Simulation summary

Ga on Si's site near the interface of SiO2 on the polar faces of Al0.25Ga0.75N, 5.8 Å into the amorphous SiO2 from interface 2, the N face, (000-1), of Al0.25Ga0.75N against SiO2, at a site bonded to 4 O by r2SCAN (remark: one site in one model; includes a wider rearrangement of the stack; involves a charge at which the stack's own anions bond to each other; not converged with the cell's size; the same calculation in HSE06 missed its lab check) -> transition level above valence band of Al0.25Ga0.75N (+2/+1) 0.07 eV